Calculated properties

Calculations on Zn4Al (space group C2/m) with PET-MAD-S 1.6 (machine-learned potential) yield an E_f of 0.02 eV atom⁻¹. Calculations on InGa2Sn (space group Fm-3m) with MS-PBEl yield an E_f of 0.04 eV atom⁻¹.